Compound, Symmetry, Theory, Position of the strongest Raman peak between 120 and 400 cm⁻¹ [1/cm], Differential Raman cross-section per unit volume of the most intense peak between 120 and 400 cm⁻¹ [10⁻⁹ per cm and steradian], Raman area ratio A_peak/A_total (strongest peak within 120–400 cm⁻¹ over full spectrum) [%], Differential Raman cross-section per unit volume summed over all non-LO lines between 120 and 400 cm⁻¹ [10⁻⁹ per cm and steradian]
tetragonal caesium perrhenate, No. 88, r²SCAN, 341, 53.1, 16, 126.2